DFT results

CHC adsorbed on Rh(111) precovered with 4.0 N per nm², 1.01 nm² cell
functional: rev-vdW-DF2
shortest adsorbate-to-substrate C–Rh bond distance: 1.90 Å
intra-adsorbate C–C bond length: 1.34 Å
intramolecular C–H bond length of the adsorbed species: 1.09 Å

CH3C on the mixed aluminum/rhodium-terminated RhAl (110) surface
functional: rev-vdW-DF2
shortest adsorbate-to-substrate C–Rh bond distance: 1.96 Å
intra-adsorbate C–C bond length: 1.48 Å
longest intra-adsorbate C-H bond length: 1.11 Å